First-principles data

amorphous-phase HfF4, reaction Hf(C2H5)3* + F* + C2H6(g) → Hf(C2H5)4* + HF(g) at a top Hf atom (originally bonded to 6 F), 1.39 nm² slab cell; RPBE//r²SCAN+rVV10 (remark: not checked against measurements; one site of one small amorphous model); reaction energy of the ligand's uptake 2.43 eV
amorphous In-Zn oxide (In:Zn = 5:1), Zn atom (bonded to 5 O; 2.78 Å from the defect) at interstitial H (charge +1; as a hydroxyl; nearest metals In at 2.4 Å, In at 2.6 Å, Zn at 2.8 Å, In at 2.8 Å and In at 2.8 Å); HSE06 on r²SCAN geometries (remark: such values missed their lab check; a learned potential made the glass; the sign means little, as η is near 1); C_Q(⁶⁷Zn) 26.2 MHz
SiH3N(CH3)2/NiSi(111) adsorption system (Ni/Si-terminated, 2.6 PF3/nm² preadsorbed), slab cell with a surface area of 1.16 nm²; r²SCAN+rVV10//rev-vdW-DF2 (remark: the same calculation in rev-vdW-DF2 missed its lab check on clean surfaces; the layer rearranges into a higher form than its reference, and a lower one may exist; an adsorbed state may be short-lived; it may split as it lands; it binds differently on the clean surface); ΔΔE_ads vs. clean surface (positive = weaker binding) -0.03 eV
excess carbon atom in a-Ta4N5, in one cell, at the highest saddle of the easiest endless path, with nearby atoms N 1.45, Ta 2.09, Ta 2.22, Ta 2.25, Ta 2.33 Å away, without zero-point energy; RPBE on rescaled r²SCAN geometries (remark: not checked against measurements; a most stable site has a host atom moved to another place, and a lower one may have been missed; for H in metallic glasses such barriers are mostly above the measured ones; a learned potential made the glass); diffusion barrier 4.35 eV
bare θ-TaN(0001), ending in Ta, reacted EtSH (split into C2H5 (on Ta), S (on Ta) and H (on Ta)), surface coverage 1.12 nm⁻²; r²SCAN on r²SCAN+rVV10 geometries (remark: the surface is metastable, as it has a lower form; other products may be lower); work function Φ of the adsorbate/substrate system 4.30 eV
Mo-substituted rutile GeO2 (P42/mnm) ([Mo] = 7.5×10²⁰ cm⁻³, 2.08% of Ge sites), periodically repeated neutral dopants, lattice constants fixed at the undoped r2SCAN values, no SOC; LAK on r²SCAN geometries (remark: not checked against measurements); M_rms·V_cell for dopant scattering of electrons (q = 0.62 Å⁻¹, states 1.07 eV from Ec) 35 eV Å³
amorphous In-Ga-Zn oxide (In:Ga:Zn = 2:1:1), O atom (bonded to 2 Ga and 1 Zn; to 2 Ga and 2 Zn without the defect; 3.10 Å from the defect) at interstitial H (charge -1; as H on metal; nearest metals In at 1.8 Å, Ga at 1.9 Å, Ga at 2.7 Å, Ga at 3.2 Å and In at 3.2 Å); r2SCAN meta-GGA (remark: not checked against measurements; a learned potential made the glass; the structure isn't a minimum in HSE06; usually not the lowest form at this charge; includes a lasting rearrangement of the glass; without the cell's charged background, about 0.2 eV higher per unit of positive charge; with the core hole its sign may differ); initial-state ΔBE(O 1s) vs. the O mean in the defect-free film 0.13 eV; initial-state O 1s core-level binding energy shift relative to the same atom in the defect-free structure -0.19 eV
amorphous In-Ga-Zn oxide (In:Ga:Zn = 10:1:1), In atom (bonded to 6 O; 3.91 Å from the defect) at an O vacancy with one H 2.1 Å away (charge -1; as H on metal; the missing O was bonded to 3 In and 1 Zn; the metals nearest to the vacant site are In at 1.6 Å, In at 1.8 Å, Zn at 2.4 Å, In at 2.8 Å and In at 3.5 Å); HSE06 on r²SCAN geometries (remark: such values missed their lab check, which had only other elements; a learned potential made the glass; it may ionize in a larger cell; metals trap two of the electrons, and in HSE06 such forms are almost never as stable as charge +1); quadrupole coupling constant C_Q of ¹¹⁵In -328 MHz
amorphous oxide of In and Ga in the atomic ratio 1:2, O atom (bonded to 2 In and 1 Ga at 1.80 to 2.31 Å), defect-free, melt-quenched sample 8; r2SCAN meta-GGA (remark: such values missed their lab check; a learned potential made the glass); nuclear quadrupole coupling constant C_Q of ¹⁷O 4.82 MHz; EFG asymmetry parameter η 0.60
reaction Ir(MeCp)(chd)* + O* → Ir(cyclo[C(CH2)CHCHCHCH])(chd)* + OH* on Ir(100), chd: 1,3-cyclohexadiene; harmonic transition-state theory on RPBE//rev-vdW-DF2 (remark: an adsorbate's ring lies on the surface, and has nearly left its metal); log10 of the forward reaction rate per site in s⁻¹ at unit coverages and 200 °C 2.4; log10 of the forward reaction rate per site in s⁻¹ at unit coverages and 300 °C 4.2; log10 of the forward reaction rate per site in s⁻¹ at unit coverages and 400 °C 5.5; log10 kb (s⁻¹ per site, unit coverages) at 300 °C -4.9
silanol-terminated SiO2(101) in the α-cristobalite structure, αOH = 4.9 OH/nm² (single silanols only), reaction O-Co(iPr-amd)* + H2 → O-CoH* + HiPr-amd (co-reactant's ligand exchange; following O-H* + Co(iPr-amd)2 → O-Co(iPr-amd)* + HiPr-amd; the grafted Co is bonded to one O and one OH of the surface; iPr-amd = N,N'-diisopropylacetamidinato), in-plane supercell area 1.63 nm²; HSE06-D3(BJ)//r²SCAN+rVV10 (remark: r2SCAN+rVV10 missed its lab check on barriers; the reference surface isn't in its lowest form; the reference surface relaxed to a lower form); Ea from the adsorbed state 0.58 eV; apparent barrier referenced to separated reactants 0.50 eV; reverse reaction barrier relative to the adsorbed product state 0.63 eV; energetic span of the reaction path, desorption included (largest rise from any state to a later one) 1.74 eV
monoclinic zirconia, Sn_Zr, charge -1, spin 1/2, about C1 symmetry, nucleus: Zr with 7 O at 2.07 to 2.27 Å, 3.52 Å from the atom with the most spin; DD-PBE0 on HSE06 geometries (remark: this charge is never the stable one); quadrupolar coupling constant of ⁹¹Zr -20.9 MHz; atomic spin population (Voronoi partitioning) 0.014 electrons
bare tetragonal SrTiO3(001), TiO2-ended, ordered monolayer of the sulfonic acid C4H10O3S (R-SO3H → RSO3* + H*, R = butyl, H* on a surface anion); BEEF-vdW on rev-vdW-DF2 geometries (remark: this kind of calculation missed its lab check); surface coverage that minimizes the energy per molecule (out of 2.2, 3.3 and 4.95) 3.30 molecules/nm²
tetragonal (P42/nmc) ZrO2:Al with Al at a cation-site fraction of 12.5% and compensating V_O at an O-site fraction of 3.12%, Zr28Al4O62 SQS supercell, one configuration, matched to the polar phase's (001) plane at 0% biaxial strain, own lowest-energy orientation; r²SCAN+rVV10 (remark: the tetragonal cell is distorted, and is tetragonal only on average); crystal density 5.669 g/cm3; effective phonon frequency of the polar modes 278 cm⁻¹
β-gallium oxide, vanadium incorporated on the gallium sublattice, Ga sublattice position coordinated by 6 O atoms, mean separation 2.00 Å, total spin magnetization 0 μB (charge state +2), 1 μB (charge state +1), metastable state of the +2 defect; HSE06 + one-dimensional multiphonon theory (remark: the host also self-traps holes; other routes probably dominate; the repulsion is overstated; such values missed their lab check badly, and real capture can be far faster); hole capture cross-section σp at 300 K via direct multiphonon emission, defect charge q = +1 before capture 1e-21 cm²; hole capture cross-section σp at 150 K via direct multiphonon emission, defect charge q = +1 before capture 4.1e-23 cm²; hole capture cross-section σp at 450 K via direct multiphonon emission, defect charge q = +1 before capture 4.4e-21 cm²; hole capture coefficient Cp at 300 K by direct multiphonon capture, initial charge state +1 6.3e-15 cm³/s; apparent activation energy Eσ for hole capture at charge +1, from the cross-section near 300 K 0.10 eV
amorphous phase of CaMgSi2O6, reaction Ca-O + HF → Ca-F + H-O of one molecule with one Ca-O bond, at one 2.29 Å bond picked for a low transition state, with the attacked Ca bonded to 7 O, and the leaving O to 1 Si, 1 Mg and 1 Ca at angles of 93° and 143° to the bond, before the molecule comes; r²SCAN+rVV10 (remark: a learned potential made the glass); net charge on the attacked Ca by Bader partitioning 1.62 e; net Bader charge on the departing O -1.60 e
gaseous ZrCl2, name: zirconium dichloride; G0W0@ωB97X-D3(BJ)//ωB97X-D3(BJ) (remark: not checked against measurements); ionisation energy of occupied level 7, counted from the highest, degenerate levels grouped 24.3 eV; ionisation energy of occupied level 8, counted from the highest, degenerate levels grouped 37.2 eV; ionisation energy of occupied level 9, counted from the highest, degenerate levels grouped 38.3 eV
amorphous In-Ga oxide (In:Ga = 3:1), O atom (neighbours Ga at 1.86 Å (which has 4 O), Ga at 2.09 Å (6 O), In at 2.19 Å (6 O), In at 2.40 Å (6 O)), defect-free, quenched sample 6, rearranged to a lower form, 1 eV broadening, energy scale calibrated to ZnO's measured peak; r²SCAN with half a core hole (remark: such values missed their lab check; a learned potential made the glass); E_onset (O K-edge, σ = 0.25 Mb) 531.72 eV; normalized first moment of the O K-edge XAS spectrum over 528–548 eV 538.89 eV; O K-edge XAS peak position (1st of 5 peaks) 533.2 eV; O K-edge photoabsorption peak location (no. 2 of 5) 536.9 eV; O K-edge absorption peak energy (3rd of 5 peaks) 539.3 eV; O K-edge XANES peak energy (peak 4 of 5) 541.7 eV
HfZrO4 (HZO) (Pc), Sr_Hf–Mg_Hf, polar orthorhombic phase, Hf and Zr in alternate (001) planes, charge -1, spin 1/2, about C1 symmetry, nucleus: O with 1 Hf at 2.09 Å, 2 Zr at 2.10 to 2.20 Å and 1 Mg at 2.31 Å, 2.85 Å from the atom with the most spin; HSE06 hybrid DFT (remark: this charge is never the stable one); local p-channel spin population (PAW-sphere projection) 0.012 electrons
F_O defect in a-Ga-Zn-O (Ga/Zn = 1/2), site-averaged, EF at the CBM, relative to ½F2 and ½O2; r2SCAN meta-GGA (remark: a learned potential made the glass; not checked against measurements); defect formation energy E^f[X^q] for q = +1 -0.74 eV
a-InGaZnO (In:Ga:Zn = 1:4:1), In atom (with a share of the trapped electrons; neighbours O at 2.16, 2.16 and 2.17 Å; nearest metal Zn at 2.63 Å; 4.05 Å from the defect) at an O vacancy holding one H (charge -1; as H on metal; the missing O was bonded to 1 In, 1 Ga and 1 Zn; nearest metals Ga at 1.7 Å, In at 2.0 Å, Zn at 2.2 Å, Ga at 3.2 Å and Ga at 3.7 Å); r2SCAN meta-GGA (remark: a learned potential made the glass; metals trap two of the electrons, and in HSE06 such forms are almost never as stable as charge +1); s-electron gain inside the atomic sphere vs. the same atom with no defect 0.26
formation of the neutral complex [Sr(C4H4O6)(H2O)6] from [Sr(H2O)9]²⁺ and C4H4O6²⁻ with release of 3 H2O in aqueous solution, ligand, in any protonation state: L-tartrate; PBE0-D3(BJ)/SMD//B3LYP-D4 with 12 explicit outer waters (remark: the same calculation in ωB97M-V/SMD missed its lab check; the method's mean absolute error on like measurements is 3.3 log units); log10 of the stability constant at 25 °C 4.0
amorphous oxide of Ga and Zn in the atomic ratio 2:1, Ga atom (bonded to 4 O; 3.36 Å from the defect) at an O vacancy holding one H (charge +1; as H on metal; the missing O was bonded to 3 Ga; nearest metals Ga at 1.8 Å, Ga at 1.9 Å, Ga at 2.8 Å, Ga at 3.5 Å and Ga at 3.7 Å); HSE06 on r²SCAN geometries (remark: such values missed their lab check; a learned potential made the glass; includes a lasting rearrangement of the glass); ⁷¹Ga quadrupole coupling constant (C_Q) 15.0 MHz
bare Pd(111), O atom (bonded to H and C, and to Pd of the surface) of intact adsorbed EtOH, coverage 0.95 per nm²; r²SCAN ΔSCF on r²SCAN+rVV10 geometries; O 1s binding energy (referenced to the Fermi level, calibrated to one measured line) 532.34 eV
clean anatase-TiO2(101) slab, O atom (bonded to O and 2 Ti of the surface) of adsorbed atomic O, surface coverage 0.86 nm⁻²; r²SCAN on r²SCAN+rVV10 geometries; Q_Bader of O (ground state) -0.54 e; Q_Bader of O (final state, incl. core-hole charge) -0.32 e; screening electrons gained by the adsorbate with the core hole (Bader count, which overstates charge transfer) 0.78
the gas-phase protolysis GeH(OCH3)3 + CH3OH → Ge(OCH3)4 + H2; CCSD(T)//ωB97X-D3(BJ); ΔH_rxn at 298 K -43.6 kJ mol⁻¹
F-43m InAs with [Sb_As] = 1.1×10²¹ cm⁻³ (6.25% of As sites), periodically arranged neutral impurities, cell dimensions from r2SCAN+rVV10 for the undoped crystal, no spin-orbit interaction; LAK on r²SCAN geometries (remark: not checked against measurements); conduction band velocity normalized to the undoped band's at the level one electron per dopant would reach (corrected for the dopant array's band folding) 1; spectral weight of the unfolded conduction band at the hypothetical EF for n = N_dopant 96 %; projection of the conduction band onto Sb atoms at the Fermi energy for one electron per dopant atom 2.5 %; host CB weight on the substitution site before doping (at EF for one electron per dopant) 2.9 %
cubic Rh (rhodium) (Fm-3m), (111) cleavage through a layer of interstitial H, 31.98 H atoms/nm² (2 per primitive in-plane cell), charge-neutral supercell, cleaved between atomic layers 2.19 Å apart; r2SCAN meta-GGA (remark: not checked against measurements; the guests' form in the crystal is probably only metastable); relaxed cleavage energy (sum over both faces) 0.543 J/m²
diffusion of the interstitial N along the Σ5 (310)[001] symmetric tilt grain boundary in θ-CuAl2; RPBE (remark: not checked against measurements); defect segregation energy with respect to bulk CuAl2 (negative = bound) -0.14 eV
a-InGaZnO (In:Ga:Zn = 1:2:1), Zn atom (bonded to 4 O; 2.92 Å from the defect) at an O vacancy holding one H (charge -1; as H on metal; the missing O was bonded to 1 In, 1 Ga and 1 Zn; nearest metals Ga at 1.6 Å, Zn at 1.7 Å, In at 2.5 Å, Zn at 3.2 Å and Ga at 3.2 Å); HSE06 on r²SCAN geometries (remark: such values missed their lab check; a learned potential made the glass; metals trap two of the electrons, and in HSE06 such forms are almost never as stable as charge +1); C_Q(⁶⁷Zn) -23.8 MHz
amorphous oxide of In and Zn in the atomic ratio 1:1, O atom (bonded to 2 In and 2 Zn at 1.89 to 2.58 Å), defect-free, melt-quenched sample 7; r2SCAN meta-GGA (remark: such values missed their lab check; a learned potential made the glass; the sign means little, as η is near 1); nuclear quadrupole coupling constant C_Q of ¹⁷O -2.17 MHz; EFG asymmetry parameter η 0.90
interstitial hydrogen near the Al2O3/Si(001) heterointerface, 0.0 Å into the amorphous Al2O3 from interface 2, the lower (001) face of Si against Al2O3, bonded to 1 Si at charge +1, bonded to 1 Si at charge -1; r2SCAN meta-GGA (remark: one site in one model; one charge is only metastable; its rebonding leaves an atom further out short of a bond; the same calculation in HSE06 missed its lab check); 0/-1 CTL with respect to the VBM of Si -0.75 eV